Relaxed structures from a DFT study of the aqueous cleavage of the In-O bond of In(OH)2(H2O)-OSi(OH)3 (a cluster model of a silicate of In) by F⁻; 3 further explicit waters

They can include metastable forms and fragments. Learned potentials proposed many of the starting structures.

The products' complex (1 F, 13 H, 1 In, 10 O and 1 Si atoms, charge -1, singlet), relaxed in B3LYP-D4 in a continuum of water:
26
pbc="F F F"
O 2.35 1.548 -1.502
Si 2.894 0.559 -0.323
O 4.503 0.887 -0.222
O 2.697 -1.018 -0.71
O 2.199 0.894 1.123
In -1.18 -0.167 -0.724
O -0.171 1.217 -1.989
O 0.221 -1.766 -0.809
O -2.959 1.363 -0.393
F -2.467 -0.857 -2.221
O -0.407 0.689 1.087
O -2.55 -1.468 0.654
O -1.161 -1.053 2.917
H 1.364 1.436 -1.738
H 5.023 0.406 0.438
H 1.732 -1.35 -0.736
H -0.332 0.996 -2.918
H 0.029 -2.402 -0.104
H -2.65 2.284 -0.381
H -3.583 1.316 -1.137
H -0.798 1.56 1.253
H -0.785 -0.343 2.312
H -2.114 -1.506 1.549
H -2.617 -2.386 0.346
H 1.19 0.828 1.147
H -0.429 -1.667 3.079

The reactants' complex (1 F, 13 H, 1 In, 10 O and 1 Si atoms, charge -1, singlet), relaxed in B3LYP-D4 in a continuum of water:
26
pbc="F F F"
O -1.474 -2.147 1.02
Si -1.073 -0.72 1.746
O -2.342 -0.228 2.687
O 0.131 -0.92 2.844
O -0.674 0.348 0.608
In 0.354 -0.092 -1.217
O 1.479 -0.038 -2.97
O -1.102 -1.602 -1.563
O 1.741 -1.678 -0.214
F 2.45 -0.308 1.805
O -0.753 1.716 -2.081
O -1.612 2.767 0.222
O 1.919 1.294 -0.156
H -1.383 -2.096 0.022
H -3.22 -0.259 2.283
H 1.041 -0.683 2.51
H 2.181 -0.703 -2.911
H -2.575 2.78 0.32
H 1.283 -2.496 0.035
H 2.101 -1.273 0.637
H -1.123 2.266 -1.335
H -0.18 2.302 -2.601
H -1.322 1.853 0.516
H -0.769 -2.263 -2.188
H 2.195 0.789 0.669
H 2.726 1.392 -0.686
